{"compound": "NiO", "space_group": "R-3m", "system": "Cd substituting for Ni, 1 in 14", "method": "GGA-PBEsol", "substitution energy [eV]": 0.12}